Computed values

## (111)-stacked superlattice of perovskite-structured SrTiO3 and CaTiO3, alternating 2 and 2 cation planes, zero stress, space group P1
r2SCAN+rVV10 results
remark: not checked against measurements
avg. bond distance for Sr: 2.665 Å
minimum Sr bond distance d_min: 2.488 Å
Sr effective coordination number: 10.2
largest Sr displacement magnitude u_max from ideal positions: 0.09 Å
avg. bond distance for Ca: 2.545 Å
minimum Ca bond distance d_min: 2.376 Å

## (K, Ta) co-doped Ruddlesden-Popper Sr2TiO4 (2 K on Sr sites and 2 Ta on Ti sites per 4 formula units), lowest-energy config. found, stress = 0, SG P4mm
r2SCAN+rVV10 results
remark: not checked against measurements
avg. bond distance for Sr: 2.689 Å
minimum Sr bond distance d_min: 2.383 Å
Sr effective coordination number: 8.6
largest Sr displacement magnitude u_max from ideal positions: 0.13 Å
avg. bond distance for K: 2.763 Å
minimum K bond distance d_min: 2.510 Å